Computed values

DFT-PBEsol predicts that NpI$_{3}$ (P6$_{3}$/m) (remark: not the ground state) has a volume per atom of 35.8 A^3/atom.